Calculated properties

With DFT-PBEsol, we obtain for a sheet of Pt1 S4 Sn1 (+2.4% in-plane biaxial strain) an EA of 4.88 eV. Calculations on BaSrCa2Sn2 [Pmn21] (+3.6% shear strain between [001] and [100]) with HSE06@PBE yield a calculated minimum vertical band gap of 0.626 eV. Calculations on In1 Te1 [P6₃/mmc, #194] with PBE+D4+SOC yield a c44 of 9.52 GPa and a Poisson's ratio (Voigt–Reuss–Hill average) of 0.266. With DFT-PBE, we obtain for TaMoC2 [P4/mmm] (+1% uniaxial strain along [110]) an average transverse strain of -0.170 %.